crystal, symmetry, system, method, remark, formation energy E_f [eV]
Ti8C5, R-3m, "neutral Ti interstitial, 26-atom cell, C-rich", r2SCAN meta-GGA, doubtful: it includes the strain energy of another functional's geometry, 7.14